Computed values

[transition-state theory with Eckart tunneling on PBE0-D3(BJ)//ωB97X-D3(BJ)] bimolecular gas-phase exchange TaCl5 + SiH2Cl2 → TaHCl4 + SiHCl3 (remark: not checked against measurements): log10 of the high-pressure-limit rate constant (cm³ molecule⁻¹ s⁻¹) at 100 °C = -23.6, log10 of the high-pressure-limit rate constant (cm³ molecule⁻¹ s⁻¹) at 200 °C = -21.8, log10 of the high-pressure-limit rate constant (cm³ molecule⁻¹ s⁻¹) at 300 °C = -20.6, log10 of the high-pressure-limit rate constant (cm³ molecule⁻¹ s⁻¹) at 400 °C = -19.7
[r2SCAN+rVV10] monoclinic HfO2 (P21/c) alloyed with La and Nb at 6.25% and 6.25% of the metal sites, respectively, lattice-matched to the polar phase's (001) plane under -2% biaxial strain, own minimum-energy orientation, cation disorder from a single Hf28La2Nb2O64 SQS (remark: not checked against measurements): tr(ε^S)/3 (static, relative) = 18.5, clamped out-of-plane static dielectric constant with the long axis normal to the film and the 2-fold axis in-plane = 15.7, average high-frequency dielectric constant ε∞ = 4.73, smallest eigenvalue of the static εr tensor at zero strain change = 15.3, intermediate principal low-frequency dielectric constant at constant strain, ionic plus electronic = 19.4, largest principal static εr at constant strain = 20.7
[PBEsol ΔSCF on r2SCAN+rVV10 geometries] bare RuAl(110), O atom (bonded to C and Ti, and to Ru of the surface) of intact adsorbed Ti(OMe)4, coverage 1.00 per nm² (remark: its lab check passed, but had no case like this): oxygen 1s electron binding energy below the Fermi level after calibration against a single experimental peak = 531.32 eV
[DFT (r2SCAN)] low-density amorphous InGaZnO4 (5.24 g/cm³), Ga atom (bonded to 4 O; 3.95 Å from the defect) at interstitial H (charge +1; as a hydroxyl; nearest metals Zn at 2.4 Å, In at 2.6 Å, In at 2.9 Å, In at 3.1 Å and Ga at 3.2 Å) (remark: not checked against measurements; a learned potential made the glass; without the cell's charged background, about 0.2 eV higher per unit of positive charge; with the core hole its sign may differ): initial-state Ga 1s core-level binding energy shift relative to the Ga average in the defect-free film = 0.15 eV, initial-state contribution to the Ga 1s binding energy shift, referenced to the same atom with no defect present = 0.07 eV
[DFT (r2SCAN)] 0.781 at.% N-substituted Ge (Fd-3m, impurity density 3.4×10²⁰ cm⁻³), periodic arrangement of neutral dopant atoms, cell size and shape as in the undoped r2SCAN bulk (remark: not checked against measurements): calculated Eg(strained) − Eg(unstrained) for the dopant-induced lattice strain alone = 0.024 eV
[DFT (r2SCAN)] the fcc Cu(001) / Si-terminated fluorite CoSi2(001) junction, listed from the bottom up, matched at 9:4 surface cells, strained by up to 0.5%, close-packed rows parallel (remark: an idealized interface; a lower structure may exist): interface interlayer spacing, Cu below, CoSi2 above = 2.01 Å, minimum Cu–Si distance across the lower Cu/upper CoSi2 interface = 2.29 Å, minimum Cu–Co distance across the lower Cu/upper CoSi2 interface = 3.43 Å
[PBE0-D3(BJ)/SMD//B3LYP-D4] the aqueous oxidation of the Si-Si bond of SiH2(OH)-SiH2F (a cluster model of silicon) by peracetic acid, 3 further explicit waters, etchant at 1 mol/L, an alternative to the lowest path found, multistep oxidation (remark: this method missed its lab check): Gibbs free energy barrier at 25 °C (largest rise from the reactants or any preceding minimum) = 61.4 kJ/mol
[HSE06-D3//r2SCAN+rVV10] AlMe2Cl adsorbed on amorphous SiO2 with 4.1 F per nm², molecular adsorption, coverage 0.69 nm⁻² (remark: not checked against measurements; one small patch, and a learned potential made the glass; the surface is metastable, as it has a lower form; at best metastable, as a reacted form is lower in r2SCAN+rVV10): adsorption energy referenced to half a gas-phase [AlMe2Cl]2 molecule = -0.03 eV
[rev-vdW-DF2] the reaction cyclo[C(C)CCC(C)CHCH]* → CCCHCHC(C)CC* on Ru(10-15) (remark: not checked against measurements): reaction energy with each species adsorbed separately = -0.56 eV
[transition-state theory on rev-vdW-DF2//r2SCAN+rVV10 (no better than guessing on published processes)] bare Ru(0001) vs. amorphous Si3N4, NH2 and NH densities 4.3 and 4.3 nm⁻², initial uptake of tricarbonyl(2,3-dimethylbutadiene)ruthenium after the inhibitor bis(dimethylamino)dimethylsilane (100 Pa; a full layer wherever it stays), partial pressure of the precursor: 10 Pa (remark: this method missed its lab check on sticking probabilities; first steps on ideal surfaces, not a film's selectivity; one patch of a glass that a learned potential made; the slab has a lower form; this approach missed its lab check on selectivity; uptake on Ru(0001) may be too high): lg of the substrate-to-substrate uptake rate ratio, Ru(0001) divided by Si3N4, T = 150 °C = -1.0, lg of the substrate-to-substrate uptake rate ratio, Ru(0001) divided by Si3N4, T = 250 °C = -1.3, lg of the substrate-to-substrate uptake rate ratio, Ru(0001) divided by Si3N4, T = 350 °C = -1.5
[PBEsol ΔSCF on r2SCAN geometries] α-Al2O3 (R-3c, no. 167), oxygen–aluminum divacancy, charge -1, atom: Al with 6 O at 1.83 to 1.98 Å, 2.4 Å from the defect (remark: such values missed their lab check, which had only other elements): Al 2p core-electron binding energy shift (ΔCEBE) relative to the pristine lattice = -1.09 eV
[rev-vdW-DF2] dissociation of adsorbed Si2H6 into adsorbed SiH3SiH2 and H on Cl-precovered Rh(111) (4.0 Cl atoms per nm²), supercell area of 1.01 nm² (remark: not checked against measurements; it may split as it lands; a bond is so stretched that an adsorbate may be little more than its pieces; an adsorbed state may be short-lived): reaction energy with each species adsorbed separately = -3.22 eV